Calculated properties

Zr4Se4TeS3, isolated sheet
functional: HSEsol
remark: doubtful: it includes the strain energy of another functional's geometry
enthalpy of mixing from the two-dimensional end members ZrSeTe and ZrSeS of the same structure type: -1.739 meV atom⁻¹